Calculated properties

Q: What does r2SCAN give for a (1 0 1)-oriented surface of CsIr₂Si₂ [Fddd]?
A: The work function is 2.91 eV.